Calculated properties

* bare hexagonal La2O3(0001), ordered monolayer of the phosphonic acid C10H6F17O3P (R-PO(OH)2 → RPO3H* + H*, R = 1H,1H,2H,2H-perfluorodecyl, H* on a surface anion), 2.49 molecules per nm², 1 per cell: rev-vdW-DF2 (remark: this kind of calculation missed its lab check; such changes were mostly too negative; protons moved, so the layer isn't quite the equation's product; includes a rearrangement of the surface) coating-induced vacuum level shift without band bending -0.31 eV